Calculated properties

compound; space group; case; method; remark; result
Ca4Zn4S5Se3; P3m1; -; PBEsol; -; wavenumber of the lowest-lying optical phonon at the Brillouin zone centre (negative if imaginary) -34.32 1/cm
CsBrCl₂; No. 166; -; r2SCAN; -; volume per atom 33.5 Å^3/atom
CoSnF₆; No. 148; -; PBEsol; without LO-TO splitting; highest Γ-point phonon frequency 548 1/cm
TbMnCoSi₂; No. 119; -; r2SCAN; -; calculated band gap 0.00 eV
Cu₃AsSe₄; No. 215; under 0.5 GPa; PBEsol; without LO-TO splitting; highest Γ-point phonon frequency 222 1/cm
AgInSn; No. 26; -; PET-OMat-S (machine-learned potential); -; formation enthalpy 0.00 eV atom⁻¹
Y₄CS₃; No. 139; -; PBEsol; -; B0 105 GPa
Sc₂InAlN₄; No. 166; -; PBEsol; -; "a-axis lattice constant 3.145 Å; cell parameter along the c axis 30.36 Å; density 5.512 g/cm3; average nearest-neighbor distance 2.190 Å"
In₄SnO₈; No. 12; -; LDA; doubtful: it includes the strain energy of another functional's geometry; formation enthalpy -1.88 eV atom⁻¹
AgAl; No. 51; -; PBEsol; -; "average DOS within approximately ±0.2 eV of the Fermi level 0.196 states/eV per atom; average electron speed at the Fermi level 9.072 10⁵ m/s; isotropically averaged Drude plasma energy 6.149 eV; ρ0λ averaged over transport directions 14.97 10⁻¹⁶ Ω m²"
NbWRu₆Si₄; No. 139; under 6 GPa; r2SCAN; -; volume per atom 13.0 Å^3/atom
In₂Ge₂Ga₂Te₃Se₃; No. 38; -; BEEF-vdW; -; formation enthalpy -0.24 eV atom⁻¹